{"compound": "Al2CS", "space_group": "P3m1", "method": "GW (G0W0@PBE)", "calculated smallest direct gap [eV]": 3.194}
{"compound": "K3TaNb2O9", "space_group": "P4mm", "method": "DFT-LDA", "calculated smallest direct gap [eV]": 2.322}
{"compound": "tetragonal Pb₂AlNbO₆", "space_group": "No. 123", "method": "GW (G0W0@PBE)", "calculated smallest direct gap [eV]": 2.221}
{"compound": "trigonal GaAl₂As₃", "space_group": "No. 156", "method": "DFT (PBEsol)", "calculated smallest direct gap [eV]": 1.067}
{"compound": "cubic HfS₂", "space_group": "No. 205", "method": "DFT-LDA", "calculated smallest direct gap [eV]": 0.519}
{"compound": "tetragonal BaHI", "space_group": "No. 129", "method": "GW (G0W0@LDA)", "calculated smallest direct gap [eV]": 3.797}
{"compound": "cubic Mg₃ZnO₄", "space_group": "No. 215", "system": "(001) biaxial strain, ε = -1%", "method": "HSE06@PBE", "calculated smallest direct gap [eV]": 4.319}
{"compound": "orthorhombic In₂ClI", "space_group": "No. 38", "method": "rVV10", "calculated smallest direct gap [eV]": 1.224}
{"compound": "2H-AlP", "method": "rSCAN", "calculated smallest direct gap [eV]": 2.894, "observed": "AlP (F-43m): smallest direct gap 3.6 eV (298 K, at zone centre)"}
{"compound": "CuPt-ordered In₂PAs", "space_group": "No. 160", "system": "(101̄0) biaxial strain, ε = +1.5%", "method": "hybrid DFT (HSE06)", "calculated smallest direct gap [eV]": 0.583}
{"compound": "Sc3InN4", "space_group": "R-3m", "system": "+1.5% uniaxial strain along [1-100], other dimensions held", "method": "DFT (r2SCAN)", "calculated smallest direct gap [eV]": 2.030}
{"compound": "hexagonal TiGeC₂", "space_group": "No. 186", "system": "(0001) biaxial strain, ε = +0.8%", "method": "PBE0", "calculated smallest direct gap [eV]": 2.956}
{"compound": "ZrSi2O6", "space_group": "C222", "system": "-3% biaxial strain in the (100) plane", "method": "HSE06@PBE", "calculated smallest direct gap [eV]": 6.992}
{"compound": "monoclinic WMo₃S₆Se₂", "space_group": "No. 8", "system": "at a pressure of 3 GPa", "method": "DFT-LDA", "calculated smallest direct gap [eV]": 1.366}
{"compound": "gamma-SnF2", "space_group": "P41212", "system": "+2% biaxial strain in the (001) plane, other dimensions held", "method": "PBE0@PBE", "calculated smallest direct gap [eV]": 5.608}
{"compound": "LaScAl2O6", "space_group": "R32", "method": "DFT (PBE)", "calculated smallest direct gap [eV]": 3.808}